Computed values

crystal	space group	system	method	result
triclinic ordered In₀.₇₅Ga₀.₂₅As₀.₇₅Sb₀.₂₅	P1, #1	Fe replacing Ga, 1 in 4	HSE	calculated ε(lowest unoccupied) − ε(highest occupied) 0.146 eV; total spin moment per cell 5 μB; maximum local spin moment 3.702 μB
orthorhombic AlSiP₃	Pnma, #62	-	DFT-LDA	calculated ε(lowest unoccupied) − ε(highest occupied) 0.178 eV
MoSSe	Pmma	neutral Se vacancy, 24-atom cell	rev-vdW-DF2	calculated ε(lowest unoccupied) − ε(highest occupied) 0.171 eV
rhombohedral Ti₄Pt₃NiGe₄	R3m, #160	Co replacing Ni, 1 in 4	HSE	calculated ε(lowest unoccupied) − ε(highest occupied) 0.000 eV